compound, system, functional, mean Bader charge on In atoms [e], mean Bader charge on Zr atoms [e], mean Bader charge on O atoms [e]
antipolar orthorhombic (Pbca) ZrO2 with In on 6.25% of the cation sites and compensating vacancies on 1.56% of the O sites, "clamped to the polar phase's (111) plane at +2% biaxial strain, in its own lowest orientation, one quasi-random Zr30In2O63 cell", r2SCAN+rVV10, 2.00, 2.69, -1.34